Calculated properties

B2GP-PLYP-D3(BJ)//ωB97X-D3(BJ) run on the gas-phase dissociative ionization e⁻ + ICN → CN + I⁺ + 2 e⁻, parent molecule: cyanogen iodide (remark: this method's mean absolute error is over its lab check's limit) finished: thermodynamic energy threshold E_thr at 0 K = 13.71 eV
r²SCAN-D4//ωB97X-D3(BJ) run on the gas-phase dissociative ionization e⁻ + SiH2Me2 → SiH2Me⁺ + CH3 + 2 e⁻ (remark: not checked against measurements) finished: thermodynamic energy threshold E_thr at 0 K = 11.03 eV
ωB97M-V//ωB97X-D3(BJ) run on the gas-phase ion-pair formation e⁻ + HNCO → CO⁺ + NH⁻ + e⁻, parent molecule: isocyanic acid (remark: not checked against measurements) finished: thermodynamic energy threshold E_thr at 0 K = 17.65 eV
B2GP-PLYP-D3(BJ)//ωB97X-D3(BJ) run on gas-phase dissociative ionization e⁻ + ZnEt(iPr) → Zn(iPr) + C2H5⁺ + 2 e⁻ (remark: not checked against measurements) finished: thermodynamic energy threshold E_thr at 0 K = 10.74 eV
ωB97M-V//ωB97X-D3(BJ) run on electron-induced ion-pair dissociation of gaseous CoCl(CO) into CO⁺ and CoCl⁻ (remark: not checked against measurements) finished: thermodynamic energy threshold E_thr at 0 K = 14.42 eV
r²SCAN-D4//ωB97X-D3(BJ) run on gas-phase dissociative ionization e⁻ + BMeF2 → BMeF + F⁺ + 2 e⁻ (remark: not checked against measurements) finished: thermodynamic energy threshold E_thr at 0 K = 24.75 eV
r²SCAN-D4//ωB97X-D3(BJ) run on the gas-phase dissociative electron attachment e⁻ + Cl2 → Cl⁻ + Cl, parent molecule: chlorine (remark: not checked against measurements) finished: thermodynamic energy threshold E_thr at 0 K = -1.10 eV
r²SCAN-D4//ωB97X-D3(BJ) run on gas-phase ion-pair formation e⁻ + 2-C5F8 → CF3CFCCCF3⁺ + F⁻ + e⁻, parent molecule: octafluoro-2-pentyne (remark: not checked against measurements) finished: thermodynamic energy threshold E_thr at 0 K = 10.20 eV
B2GP-PLYP-D3(BJ)//ωB97X-D3(BJ) run on formation of the ReO2⁺/OH⁻ ion pair in electron collisions with free ReO2(OH) molecules (remark: not checked against measurements; a ground state's spin is unsure) finished: thermodynamic energy threshold E_thr at 0 K = 12.57 eV
CCSD(T)//ωB97X-D3(BJ) run on gas-phase EI fragmentation POBr3 + e⁻ → [POBr2]⁺ + Br + 2e⁻ (remark: not checked against measurements) finished: thermodynamic energy threshold E_thr at 0 K = 11.37 eV
B2GP-PLYP-D3(BJ)//ωB97X-D3(BJ) run on gas-phase dissociative ionization e⁻ + RhCp(CO)(PH3) → RhCp(CO) + PH3⁺ + 2 e⁻ (remark: not checked against measurements; a ground state's spin is unsure) finished: thermodynamic energy threshold E_thr at 0 K = 11.96 eV
ωB97M-V//ωB97X-D3(BJ) run on gas-phase dissociative ionization e⁻ + TiCl(OMe) → Ti(OMe) + Cl⁺ + 2 e⁻ (remark: not checked against measurements; a ground state's spin is unsure) finished: thermodynamic energy threshold E_thr at 0 K = 18.26 eV